HSE06 predicts that Cr substituting for Al in wurtzite aluminum nitride (space group P63mc, No. 186) (charge +1, 2 unpaired electrons) has a Cr–N interatomic distance (3 closest N neighbours) of 1.86 Å, a harmonic chromium–nitrogen stretch constant for the 3 closest nitrogen atoms of 11.6 eV/Å², an interatomic distance r(Cr–N) to the 4th closest N atom of 1.88 Å and a spring constant along the line from chromium to the 4th closest nitrogen atom of 9.9 eV/Å².